U2HfS6 (space group C2/m, monoclinic)
functional: r²SCAN+rVV10
modulus of the U atomic spin moment with SO coupling: 1.76 Bohr magnetons
total spin magnetic moment with spin-orbit coupling: 3.77 μB per formula unit

Ca2RhAg3 (space group R-3m, rhombohedral)
functional: DFT (r2SCAN)
formation energy: -0.29 eV per atom

Ba4CaMo3O12 (space group Immm, orthorhombic)
functional: r²SCAN+U
energy above hull (E_hull): 18 meV atom⁻¹
ρ: 6.26 g/cm³

Pd4PtCu3 (space group Pmma, orthorhombic)
functional: DFT (r2SCAN)
calculated Eg (with SOC): 0.00 eV

LiErS2 (space group R-3m, rhombohedral)
functional: DFT (r2SCAN)
dNN(Er–S): 2.70 Å
dNN(Li–S): 2.72 Å

RbZnInBr4 (space group P2_1/m, monoclinic)
functional: r²SCAN+SOC
spin splitting of the valence band: 0.00 meV
valence-band spin-splitting constant: 0.00 eV Å
energy separation of the spin-split conduction bands: 0.00 meV
k-linear conduction-band spin-splitting coefficient: 0.00 eV Å

Nb4RuIr3 (space group Pmmm)
functional: DFT (r2SCAN)
average imaginary part of the interband relative permittivity (800–2500 nm): 20

Ba3Pt2Ga4 (space group C2/m, monoclinic)
functional: DFT (r2SCAN)
ρλ product along the least favorable axis: 51.1 ×10⁻¹⁶ Ω m²

NbS3 (space group P2_1/m, monoclinic)
functional: r²SCAN+rVV10
shear elastic modulus: 33.0 GPa
Young's modulus of elasticity: 83.0 GPa
negative ratio of transverse to axial strain: 0.26
ρ: 4.32 g/cm³
hydrostatic bulk modulus: 47.2 GPa
universal elastic anisotropy (AU): 4.3
experimental value: NbS3 (distorted ZrSe3 type, P-1): density = 4.143 g/cm³

U2NpO6 (space group P-3m1, trigonal)
functional: r²SCAN+U
energy above hull (E_hull): 11 meV atom⁻¹
ρ: 10.97 g/cm³

C15H16N4O2 (space group Cc, monoclinic)
functional: r²SCAN+rVV10
volume per atom: 9.5 Å³/atom

CoAu2Zn5 (space group I4/mmm, tetragonal)
functional: DFT (r2SCAN)
electric field gradient Vzz at Co: 0.71 ×10²¹ V/m²
Co quadrupolar asymmetry parameter ηQ: 0.55
magnitude of e²qQ/h at the Co site: 7.18 MHz
highest pure quadrupole resonance frequency of cobalt: 1.49 MHz